Simulation summary

optB88-vdW//rev-vdW-DF2 run on NH3* on Ru(0001) (remark: the same calculation in rev-vdW-DF2 missed its lab check on binding energies) finished: ΔG of adsorption at 200 °C and a pressure of 10 Pa, harmonic adsorbate model = -0.04 eV, ΔG of adsorption at 300 °C and a pressure of 10 Pa, harmonic adsorbate model = 0.18 eV, ΔG of adsorption at 400 °C and a pressure of 10 Pa, harmonic adsorbate model = 0.39 eV